Computed values

Ge7Si5 in Cm, neutral Si vacancy (site 4 of 5), 36-atom cell, Si-rich by LDA (remark: doubtful: it includes the strain energy of another functional's geometry) => formation enthalpy 3.0 eV
CsK4 in C2/m, no. 12, (010) facet, 14.7 Å thick by optB86b-vdW (remark: doubtful) => total density of states (TDOS) at E_F 0.794 states/eV per atom
HfN2Ti in Pmmn, no. 59, (010) facet, 6.6 Å thick by r²SCAN => surface energy γ 1.6 J m⁻²
PbSe3Zr in Cm, no. 8 by LDA (remark: doubtful: the average over energy may be far from the value at the Fermi level itself, and can even change the other way) => DOS within ~0.4 eV of E_F 0.237 states/eV per atom
BaCl4Sr in P4/mmm, no. 123, (101) facet, 4.1 Å thick by r²SCAN => ionisation energy 7.3 eV
Co2O3 in R-3c by GGA-PBE => crystal density 6.358 g cm⁻³, average distance from each atom to its closest neighbor 1.900 angstrom, cell parameter a 4.801 angstrom, unit cell dimension c 13.02 angstrom, mean Co–neighbor distance (6 nearest neighbors) 1.918 angstrom [experiment: Co2O3 (hexagonal): density 5.18 g/cm³]
NbO5Ta in Pmn2_1, no. 31, (100) facet, 7.7 Å thick by GGA-PBE => CBM depth below vacuum 4.0 eV
LiGaO2 in I41/amd, (001) surface, 6.4 Å film by GGA-PBEsol => surface energy γ 1.2 J m⁻²